Computed values

Formula  System  Theory  Remark  Result
B at the W(001)/TiN(001) coincidence interface  one impurity atom per 0.80 nm², near-coincidence match of 8:9 surface cells, in-plane rotation 45°, misfit accommodated by straining TiN -0.2% and -0.2%  RPBE  not checked against measurements; an idealized interface, with no sites tried inside the TiN  solute trapping energy at the most stable trap site relative to an interstitial site in bulk W, negative if trapped -3.80 eV
pair of neutral Sn and Pb atoms in vacuum  lowest electronic state found, unrestricted calculation  scalar-relativistic Hartree-Fock  unlike r2SCAN's  excess of α over β electrons at an interatomic distance of 0.5 Å 2; excess of α over β electrons at an interatomic distance of 0.6 Å 6; excess of α over β electrons at an interatomic distance of 2 Å 2